Calculated properties

the transition state of the gas-phase protolysis Al(CH3)(OH)2 + H2O → Al(OH)3 + CH4, singlet path; ωB97X-D3(BJ); modulus of the imaginary frequency ω‡ 1262 cm-1; length of the additional Al-H bond between the two reactants 1.80 angstrom; Al-H MBO (additional reactant–reactant bond) 0.14; overall charge on the first reactant's atoms by Hirshfeld (stockholder) partitioning -0.04 e
Ni2Al3 (P-3m1, no. 164), free-standing [0001] NW (diameter 0.84 nm), 20 atoms per repeat, as Al12Ni8; r2SCAN meta-GGA; fraction of bulk bonds broken in the ideal cut (bond cutoff 2.91 Å) 29 %; proportion of under-coordinated atoms in the unrelaxed, as-cut geometry 75 %
SiO2-covered Si(001) (model #2), Si atom (bonded to 2 O at 1.61 to 1.62 Å, 1 Cl at 2.04 Å and 1 Si at 2.36 Å; bonded to the added Cl; 0.8 Å into the Si from the interface) at a regular Si-Si bond with added Cl (charge 0; spin moment 1 μB; 1.0 Å into the Si from the interface) in a stack; HSE06 ΔSCF (remark: atoms' shifts narrowly missed their lab check; one small model of the interface; the mean of any spin-split line; the named bond stays whole, and another breaks; the frozen core made Si's shifts 12% too large in test molecules); Si 2p BE shift (zero at the mean line inside defect-free Si) 2.48 eV
10-cation-layer free-standing slab of F-43m zinc blende GaN bounded by (110) faces, indexed on a 4.5 × 4.5 × 4.5 Å cell, 2×2 cell, with 3 HF taken up on each face per 57 Å² cell; LDA on r²SCAN+rVV10 geometries (remark: not checked against measurements); surface formation energy (mean of both faces, relative to the crystal and free HF at 0 K) -0.17 J m⁻²; energy with respect to bulk wurtzite (P63mc) and gas-phase HF at 0 K -18.4 meV per cation; energy of the crystal that it was cut from relative to the bulk wurtzite (P63mc) phase 11.4 meV per cation; energy of adsorption on the initially bare film, per HF (negative when energetically favoured) -2.729 eV
Al_2 cluster on a 1T-SnS2 monolayer, lowest form found, unreacted with the surface; rev-vdW-DF2 (remark: the same calculation in r2SCAN+rVV10 missed its lab check; the intact adatom is only metastable; rests on an intact structure that is metastable against reacting with the surface); Eb/n relative to isolated adatoms (positive = attractive) -0.01 eV; energy to remove one atom from the cluster as an isolated adatom -0.02 eV
H-covered 4H-SiC(0001) face (H:Si = 1:1 in the top layer) after 6.1 H per nm² are replaced by I, removal of one surface atom as SiI4(g), 0.98 nm² cell; RPBE//r²SCAN+rVV10 (remark: not checked against measurements; an upper bound; on the hexagonally stacked one of this polytype's two terraces); ΔE_rem (minimum over sites found, any ligands supplied by the surface) 4.37 eV
isolated Pb adatom on Os(0001); transition-state theory on RPBE with r²SCAN+rVV10's prefactor (remark: the same calculation in r2SCAN+rVV10 missed its lab check on barriers; only a scale, as the barrier is under 3 kT); hop frequency per pathway in the easiest direction at 25 °C 1.1e+11 s⁻¹; hop frequency per pathway in the easiest direction at 100 °C 1.6e+11 s⁻¹; hop frequency per pathway in the easiest direction at 250 °C 2.4e+11 s⁻¹; hop frequency per pathway in the easiest direction at 400 °C 3.1e+11 s⁻¹
Mo3Si (Pm-3n, no. 223), B bound to the Mo vacancy, B next to 2 Si and 6 Mo; r²SCAN+rVV10 on rescaled r²SCAN geometries (remark: not checked against measurements); binding energy of interstitial boron to the vacancy excluding ZPE (positive for attraction) 3.46 eV; trapping energy of interstitial boron at the vacancy (positive if trapping is favourable, including r2SCAN zero-point energy) 3.51 eV
clean (111) surface of germanium in its 2×2 adatom reconstruction, reaction GeH3Cl(g) → GeH3* + Cl* (dissociative adsorption; GeH3 goes to the Ge rest atom and Cl to the Ge adatom) at an adatom and the nearest rest atom (bare Ge and bare Ge), 1.66 nm² cell; r²SCAN+rVV10; R(Ge-Ge) in the transition-state geometry, new bond 2.89 angstrom; d(Cl–Ge) at the TS (bond formed) 2.75 angstrom; TS bond length of the Ge–Cl bond that is cleaved 2.37 angstrom; νi(TS), lower bound 86 cm-1
HfC (Fm-3m, no. 225), Y dissolved, rich limits set by the pure elements or spontaneous vacancies, ignoring other compounds; optB86b-vdW on r²SCAN geometries (remark: the same calculation in r2SCAN missed its lab check; this route is in doubt); Hf-rich equilibrium activation enthalpy of diffusion via V_Hf, with its most stable site as the zero of energy 12.67 eV; C-rich equilibrium activation enthalpy of diffusion via V_Hf, with its most stable site as the zero of energy 11.26 eV
interstitial H in amorphous In-Ga-Zn oxide (In:Ga:Zn = 1:4:1), 174-atom sample no. 6; r²SCAN + transition-state theory (remark: a learned potential made the glass; the activation energy is too high, to judge by measurements); log D (base 10, D in cm²/s) for the +1 charge state at 100 °C -18.9; log D (base 10, D in cm²/s) for the +1 charge state at 200 °C -15.1; log D (base 10, D in cm²/s) for the +1 charge state at 300 °C -12.6; log D (base 10, D in cm²/s) for the +1 charge state at 400 °C -11.0
bare (110)-oriented tungsten surface, C atom (bonded to H, 2 C and Mo, and to W of the surface; C-C 1.43 Å, C-Mo 2.26 Å, C-surface W 2.45 Å) of intact adsorbed Mo(C6H6)2, coverage 0.88 per nm²; RPBE ΔSCF on r²SCAN+rVV10 geometries (remark: not checked against measurements; partly dissociated, with a bond stretched by over 18%); core-level C 1s binding-energy shift (relative to C bonded to H, 2 C and Mo in gaseous Mo(C6H6)2, after adding the adsorbate-free surface's work function) -0.34 eV